Computed values

[r2SCAN+rVV10] fivefold-coordinated site on ScF3(100), ligand transfer F* + SnCl4 → Cl* + SnFCl3, which hands Cl to a top Sc atom (originally bonded to 5 F), 1.62 nm² cell: length of the new Cl-Sc bond in the product = 2.66 Å